DFT results

* zinc-blende GaP (F-43m), Si on Ga's site next to a vacancy of P, charge +1, spin 1/2, about Cs symmetry, nucleus: P with 1 Si at 2.29 Å and 3 Ga at 2.39 Å, 2.29 Å from the atom with the most spin, mean of 2 alike: r2SCAN on HSE06 geometries (remark: this charge is never the stable one; the isotropic part lacks core polarization) isotropic hfcc a(³¹P) 76.1 MHz, ³¹P anisotropic hyperfine coupling constant b (A∥ = a + 2b) 14.9 MHz